## amorphous Ta2O5 with 4.7×10¹⁴ OH/cm², tetrakis(dimethylamido)hafnium adsorbed on a full inhibitor layer of (dimethylamino)trimethylsilane (bound by SiMe3(NMe2) + H* → SiC3H9* + C2H7N; 3.9 per nm²), less one molecule per cell,, surface cell area 1.27 nm²
r2SCAN+rVV10 results
remark: not checked against measurements; one patch of a glass that a learned potential made; the slab has a lower form
molecular adsorption energy (negative if bound): -0.60 eV

## clean (100) surface of TiN, diethyl disulfide adsorbed, surface cell area 1.16 nm²
RPBE//r2SCAN+rVV10 results
remark: not checked against measurements
molecular adsorption energy (negative if bound): 0.28 eV

## amorphous SiO2 with 4.1×10¹⁴ OH/cm², pentakis(dimethylamido)tantalum adsorbed on a full inhibitor layer of bis(dimethylamino)dimethylsilane (bound by SiMe2(NMe2)2 + H* → SiC4H12N* + C2H7N; 2.1 per nm²), less one molecule per cell,, surface cell area 1.45 nm²
rev-vdW-DF2//r2SCAN+rVV10 results
remark: not checked against measurements; one patch of a glass that a learned potential made; the reference layer relaxed to a lower form; the slab has a lower form
molecular adsorption energy (negative if bound): -0.79 eV

## Ru (0001), bare, tetrakis(dimethylamido)hafnium adsorbed on a full inhibitor layer of 3-hexyne (bound by hexyne → C6H9* + ½ H2; 3.2 per nm²), surface cell area 1.57 nm²
r2SCAN+rVV10 results
remark: not checked against measurements
molecular adsorption energy (negative if bound): -0.88 eV

## Cu (111), bare, RuO4 adsorbed on a full inhibitor layer of ethanethiol (bound by EtSH → C2H5S* + ½ H2; 6.1 per nm²), less one molecule per cell,, surface cell area 1.48 nm²
rev-vdW-DF2//r2SCAN+rVV10 results
remark: not checked against measurements; the inhibitors move aside, over an unknown barrier
molecular adsorption energy (negative if bound): -2.25 eV

## amorphous HfO2 with 6.7×10¹⁴ OH/cm², (tert-butyl)(dimethylamino)dimethylsilane adsorbed, surface cell area 1.19 nm²
r2SCAN+rVV10 results
remark: not checked against measurements; one patch of a glass that a learned potential made
molecular adsorption energy (negative if bound): -1.19 eV

## hydroxylated m-ZrO2(-111) surface (4.5 bridging OH/nm²), HfCl4 adsorbed on a full inhibitor layer of butanethiol (bound by BuSH + OH* → C4H9S* + H2O; 3.0 per nm²), surface cell area 1.33 nm²
ωB97M-V//r2SCAN+rVV10 results
remark: not checked against measurements
molecular adsorption energy (negative if bound): -2.81 eV

## a-Si3N4 with 4.3 NH2/nm² and 4.3 NH/nm², (cyclopentadienyl)tris(dimethylamido)hafnium adsorbed on a full inhibitor layer of acetic acid (bound by AcOH + NH2* → C2H3O2* + NH3; 4.3 per nm²), surface cell area 1.16 nm²
ωB97M-V//r2SCAN+rVV10 results
remark: not checked against measurements; one patch of a glass that a learned potential made; the slab has a lower form
molecular adsorption energy (negative if bound): -1.00 eV

## amorphous Al2O3 with 7.2×10¹⁴ OH/cm², H2O adsorbed on a full inhibitor layer of aniline (bound by aniline + OH* → C6H6N* + H2O; 4.5 per nm²), surface cell area 1.11 nm²
r2SCAN+rVV10 results
remark: this method missed its lab check on layers' densities and losses; one patch of a glass that a learned potential made; the slab has a lower form
molecular adsorption energy (negative if bound): -1.00 eV

## amorphous TiO2 with 4.1×10¹⁴ OH/cm², bis(ethylcyclopentadienyl)ruthenium adsorbed on a full inhibitor layer of 3-hexyne (bound by hexyne + H* → C6H11*; 2.7 per nm²), less one molecule per cell,, surface cell area 1.46 nm²
rev-vdW-DF2//r2SCAN+rVV10 results
remark: not checked against measurements; one patch of a glass that a learned potential made
molecular adsorption energy (negative if bound): -0.95 eV

## Pt (111), bare, HfCl4 adsorbed on a full inhibitor layer of aniline (bound by aniline → aniline*; 1.8 per nm²), less one molecule per cell,, surface cell area 1.67 nm²
r2SCAN+rVV10 results
remark: not checked against measurements
molecular adsorption energy (negative if bound): -2.69 eV

## Mo (110), bare, N,N-dimethylaniline adsorbed, surface cell area 1.12 nm²
RPBE//r2SCAN+rVV10 results
remark: not checked against measurements
molecular adsorption energy (negative if bound): -0.96 eV

## W (110), bare, MoCl5 adsorbed on a full inhibitor layer of 1-hexene (bound by BuCHCH2 → C6H11* + ½ H2; 3.4 per nm²), less one molecule per cell,, surface cell area 1.48 nm²
optB88-vdW//r2SCAN+rVV10 results
remark: not checked against measurements
molecular adsorption energy (negative if bound): -2.44 eV

## bare WC(0001), ending in W, tetrakis(dimethylamido)hafnium adsorbed, surface cell area 0.88 nm²
r2SCAN+rVV10 results
remark: not checked against measurements
molecular adsorption energy (negative if bound): -3.99 eV